First-principles data

At the GGA-PBEsol level, Ir2CaBaN2 in P-4m2, #115 shows an incompressibility of 121 GPa. At the PET-OMat-S (machine-learned potential) level, Al3Cu2W3 in P3m1, #156 shows an elastic stiffness c44 of 46.85 GPa, a Poisson's ratio (Voigt–Reuss–Hill average) of 0.359, a vL (polycrystal) of 4.549 km s⁻¹, an aggregate shear-wave velocity VS of 2.133 km s⁻¹ and a ΘD (elastic) of 284.7 K.